First-principles data

hafnium titanium iodide HfTiI8 (P2), uniaxial strain ∥ [100]: +0.5% by PBE (remark: doubtful) → m_e* 2.32 mₑ
Rb4GeS4 (P-43m), -3% (001) biaxial strain by PBEsol → m_e* 0.44 mₑ
Ga2O3 (gallia) (P-3m1) by r2SCAN → m_e* 0.29 mₑ; vs observed: Ga2O3 (β, C2/m): electron mass = 0.28 m_e
K3TeF (Pm-3m), -2.4% (001) biaxial strain by PBE+D3(BJ) → m_e* 0.28 mₑ
yttrium scandium gallium nitride YScGaN3 (P3m1) by PBEsol → m_e* 0.35 mₑ
SnO2 (stannic oxide), two-dimensional crystal, uniaxial strain of +1% in the sheet plane, transverse to the shortest primitive vector by PBE → m_e* 0.35 mₑ
yttrium scandium indium nitride YScInN3 (P3m1), applied [11-20]–[1-100] shear of +3% by r2SCAN (remark: doubtful) → m_e* 0.48 mₑ
HfGeO4 (hafnium germanate) (I-4m2) by r2SCAN → m_e* 0.52 mₑ
W4Se7Te (P3m1), +3% biaxial strain in the (0001) plane by PBE+D3(BJ) → m_e* 0.45 mₑ
magnesium zinc selenide MgZnSe2 (P3m1) by mBJ → m_e* 0.23 mₑ
lead titanium tin oxide Pb2TiSnO6 (P4mm) by PBE → m_e* 0.78 mₑ
scandium yttrium aluminum oxide ScYAl2O6 (P-3m1), 5 GPa by PBEsol → m_e* 0.42 mₑ
scandium indium yttrium nitride Sc4In3YN8 (Pm), -1.6% (001) biaxial strain by PBEsol (remark: doubtful) → m_e* 0.40 mₑ
antifluorite dilithium telluride (Fm-3m), 1 GPa by r2SCAN+D3(BJ) → m_e* 0.34 mₑ
TiO2 (P3221) by PBEsol → m_e* 1.15 mₑ; vs observed: TiO2 (anatase, I41/amd): electron mass = 1 m_e (smallest effective mass, slightly oxygen-deficient)
beta-MgCl2 (P-3m1), +1.5% biaxial strain in the (0001) plane, other dimensions held by PBEsol → m_e* 0.37 mₑ